Simulation summary

[r2SCAN meta-GGA] FeNiSi2 (010) (#4), spin polarization neglected: specific surface energy = 2.01 J m⁻²